DFT results

* Hf-Co-Bi compound Hf₆CoBi₂ (space group P-62m): Eliashberg theory (on r²SCAN's linear response, with PBEsol's spin-orbit correction) product of λ and the phonons' mean square energy in r2SCAN, with any correction for spin-orbit coupling 89 meV², logarithmic mean energy of the phonons that couple in r2SCAN, with any correction for spin-orbit coupling 9.1 meV
* ZnIn₂SnP₄ (zinc indium tin phosphide) (space group I-42m), (102) facet: DFT-r2SCAN surface energy 0.78 J/m²